Simulation summary

the gas-phase dissociation ZrF4(NHMe2)⁺ (in loosely held pieces) → ZrF3(NHMe2) + F⁺ was studied in ωB97M-V//ωB97X-D3(BJ) (remark: not checked against measurements), where its ΔE_diss(0 K) equals 15.29 eV.

Within ωB97M-V//ωB97X-D3(BJ), the gas-phase dissociation Zn(OtBu)2⁻ → Zn(OtBu)⁻ + OtBu (remark: not checked against measurements) is found to have a ΔE_diss(0 K) of 2.43 eV.

Within ωB97M-V//ωB97X-D3(BJ), the splitting of FeF2(CO)3⁺ in vacuum into neutral FeF2(CO)2 and the CO cation (remark: not checked against measurements; a ground state's spin is unsure) is found to have a ΔE_diss(0 K) of 5.58 eV.

gas-phase fragmentation of the RhH2Cl⁻ anion to RhHCl⁻ and atomic hydrogen was studied in ωB97M-V//ωB97X-D3(BJ) (remark: not checked against measurements), where its ΔE_diss(0 K) equals 2.88 eV.

Within ωB97M-V//ωB97X-D3(BJ), the gas-phase dissociation TiF4(NH3)⁺ (in loosely held pieces) → TiF4 + NH3⁺ (remark: not checked against measurements) is found to have a ΔE_diss(0 K) of 0.52 eV.

Within ωB97M-V//ωB97X-D3(BJ), loss of Cl⁺ from gas-phase HfF2Cl⁺ leaving neutral HfF2 (remark: not checked against measurements; the spin-orbit correction may lower a closed shell slightly too much) is found to have a ΔE_diss(0 K) of 10.05 eV.

Within ωB97M-V//ωB97X-D3(BJ), gas-phase fragmentation of the MgI2⁻ anion to MgI⁻ and atomic iodine (remark: not checked against measurements) is found to have a ΔE_diss(0 K) of 2.77 eV.

Within ωB97M-V//ωB97X-D3(BJ), the gas-phase dissociation InMe3(thf)⁺ → InMe2(thf)⁺ + CH3 (thf: tetrahydrofuran) (remark: not checked against measurements) is found to have a ΔE_diss(0 K) of 0.39 eV.

Within ωB97M-V//ωB97X-D3(BJ), the splitting of Si(OH)4⁺ in vacuum into neutral Si(OH)3 and the OH cation (remark: not checked against measurements) is found to have a ΔE_diss(0 K) of 7.94 eV.

gas-phase fragmentation of the MnCl(CO)⁻ anion to Mn(CO)⁻ and atomic chlorine was studied in ωB97M-V//ωB97X-D3(BJ) (remark: not checked against measurements; spin-contaminated; the ion may have a lower form), where its ΔE_diss(0 K) equals 4.86 eV.

the gas-phase dissociation MoO2Cl(OMe)⁺ → MoO2(OMe)⁺ + Cl was studied in ωB97M-V//ωB97X-D3(BJ) (remark: not checked against measurements), where its ΔE_diss(0 K) equals 2.16 eV.

gas-phase fragmentation of the NiHI⁻ anion to NiH⁻ and atomic iodine was studied in ωB97M-V//ωB97X-D3(BJ) (remark: not checked against measurements; a ground state's spin is unsure), where its ΔE_diss(0 K) equals 4.50 eV.